At the r²SCAN level, a silicon dangling bond with three silicon neighbors after fluorine addition, close to the interface of Al₂O₃ with Si(001) (depth 0.6 Å in the Si, lower (001) face against Al₂O₃, interface 2) (remark: one site in one model; the site was built around H, so may be tight; a lower structure may be missing; not checked against measurements) shows an energy released on trapping interstitial fluorine from 8.0 Å inside the silicon (positive if bound, Fermi energy at the silicon valence band top) of 2.77 eV, a fluorine binding energy relative to its interstitial position 8.0 Å into the silicon (Fermi energy at the centre of the Si band gap, positive if favourable) of 3.15 eV and a binding energy EB in the n-type limit (EF at the Si CBM, reference: F interstitial 8.0 Å into the Si, positive means bound) of 2.89 eV.